Simulation summary

crystal; space group; case; theory; ⁶⁷Zn quadrupolar coupling constant CQ [MHz]; asymmetry of the EFG tensor; integrated spin magnetization in the atom's Voronoi volume [electrons]; s-projected spin magnetization within the atom's PAW sphere [electrons]; p contribution to the site's PAW-sphere spin magnetisation [electrons]
wurtzite ZnO; P6_3mc; Mn_Zn center, charge +2, spin 3/2, about Cs symmetry, nucleus: Zn with 4 O at 1.93 to 2.13 Å, 3.32 Å from the atom with the most spin, mean of 2 alike; HSE; 25.6; 0.15; 0.004; 0.002; 0.002